DFT results

Calculations on lead-site tin (next to 2 S and 4 Se) in Pb$_{7}$S$_{2}$Se$_{2}$Te$_{3}$ in No. 2 (substitution level 1/14) with HSE06 yield a calculated largest spacing between adjacent energy levels near the Fermi level of 0.990 eV and a calculated energy gap between occupied and unoccupied states of 0.990 eV.
Calculations on Ta substituting for Al (site 2 of 2) in D022 NbAl3 in I4/mmm (1 in 27) with GAM (remark: doubtful: it includes the strain energy of another functional's geometry) yield a ΔE$_{sub}$ of 1.94 eV.
With MS1, we obtain for a neutral cobalt-site vacancy in Co-Al compound CoAl$_{3}$ in No. 63 (24-atom cell, Al-rich growth conditions) (remark: doubtful: it includes the strain energy of another functional's geometry) a formation energy of 0.47 eV.
With r2SCAN, we obtain for a (100) slab of SrO$_{2}$ (strontium peroxide) (thickness t ≈ 10 Å) a CBM depth below vacuum of 1.29 eV.
Calculations on lanthanum iron aluminum oxide (LaFeAl$_{2}$O$_{6}$) in No. 146 with HSE06 (remark: not the ground state) yield a calculated largest spacing between adjacent energy levels near the Fermi level of 3.640 eV, a calculated energy gap between occupied and unoccupied states of 3.640 eV and a largest single-site spin moment (m$_{max}$) of 4.153 Bohr magnetons.
Calculations on tellurium-site selenium in a sheet of GeTe (germanium monotelluride) (6.25% Se substitution) with PBEsol yield a density of electronic states g(E) within roughly 0.4 eV on either side of the Fermi level of 0.002 states/eV per atom.
With GAM, we obtain for aluminum-site silicon in AlAs$_{2}$In$_{3}$Sb$_{2}$ in No. 5 (substitution level 1/5) (remark: doubtful) a ΔE$_{sub}$ of -0.09 eV.
With PBEsol, we obtain for the (11-20) facet of Co-Cu-Al compound CoCuAl$_{3}$ in No. 160 (slab thickness = 8.2 Å) an average nearest-neighbor distance ⟨d$_{NN}$⟩ of 2.452 Å, a height difference between the highest and lowest nuclei in the film of 7.047 Å and a closest atom–atom distance of 2.272 Å.
With PBEsol, we obtain for the (100) facet of Ru-Co-Cu-Al compound RuCo$_{2}$CuAl$_{4}$ in No. 139 (slab thickness = 3.9 Å) a spin polarization near the Fermi level of -16.95 % and a largest single-site spin moment (m$_{max}$) of 0.603 Bohr magnetons.
With MACE-MPA-0 (machine-learned potential), we obtain for neutral antisite tellurium on the cadmium sublattice (site 2 of 2) in beryllium cadmium zinc telluride (BeCd$_{2}$Zn$_{5}$Te$_{8}$) in No. 160 (supercell size: 48 atoms, reference: pure elements) a formation energy of 2.06 eV.
Calculations on a neutral zinc-site vacancy (site 5 of 5) in Y-Ni-Zn compound Y$_{2}$NiZn$_{7}$ in No. 115 (supercell size: 30 atoms, reference: pure elements) with LDA (remark: doubtful: it includes the strain energy of another functional's geometry) yield a formation energy of 1.64 eV.
Calculations on the (100) facet of beryllium zinc selenide (BeZn$_{3}$Se$_{4}$) in No. 121 (slab thickness = 5.5 Å) with PBEsol yield a VBM depth below vacuum of 5.70 eV.